| crystal | space group | system | functional | Nb–O nearest-neighbour bond length for charge +1 [Å] | niobium displacement from the lattice site in the +1 charge state [Å] | Nb–O nearest-neighbour bond length for charge 0 [Å] | niobium displacement from the lattice site in the 0 charge state [Å] | Nb–O nearest-neighbour bond length for charge -1 [Å] | niobium displacement from the lattice site in the -1 charge state [Å] |
|---|---|---|---|---|---|---|---|---|---|
| HfSiO₄ (hafnium silicate) | I4₁/amd, tetragonal | Nb_Si | DFT (r2SCAN) | 1.82 | 0.00 | 1.87 | 0.00 | 1.92 | 0.00 |